Crystal	Space group	System	Functional	Remark	Lowest Γ-point phonon frequency excluding acoustic modes (imaginary reported as negative) [cm⁻¹]
AgCuS	Cmcm	-2% biaxial strain in the (001) plane	PBEsol+D3	doubtful: it relaxed to a cell whose proportions differ from the given one's by over 8%	44.80
HfCu4Zn	F-43m	-	PET-OMat-S (machine-learned potential)	-	91.11
Tl2MnF6	P-3m1	-	DFT-PBEsol	-	34.93
Zr6FeBi2	P-62m	-	DFT-r2SCAN	-	72.86